First-principles data

Q: What does r2SCAN give for a neutral Zn-on-In antisite (Zn_{In}) in Ti4ZnInN2 in P-6m2 (32-site supercell)?
A: The electronic density of states near the Fermi level (within about 0.4 eV) is 0.449 states/eV per atom.